DFT results

a-SiO2 slab with 4.1 surface OH per nm², hexamethyldisilazane adsorbed, lateral cell area: 1.45 nm² / r2SCAN+rVV10 (remark: not checked against measurements; one patch of a glass that a learned potential made; the reference surface relaxed to a lower form; the slab has a lower form) / adsorption energy of the intact molecule, negative when bound -1.11 eV
bare Ru(0001), HfCl4 adsorbed on a full inhibitor layer of ethanol (bound by EtOH → C2H5O* + ½ H2; 5.7 per nm²), less one molecule per cell,, 1.57 nm² cell / rev-vdW-DF2//r2SCAN+rVV10 (remark: not checked against measurements; the inhibitors move aside, over an unknown barrier) / adsorption energy of the intact molecule, negative when bound -2.13 eV